DFT results

Calculations on adsorbed RuH2(PF3) on Ru(0001) with rev-vdW-DF2 yield a minimum Ru-Ru bond length between adsorbate and surface of 2.35 Å, a minimum adsorbate–surface H–Ru distance of 1.94 Å, an intra-adsorbate Ru–P bond length of 2.23 Å, an intra-adsorbate F–P bond length of 1.58 Å and a longest Ru–H bond in the adsorbed species of 1.90 Å.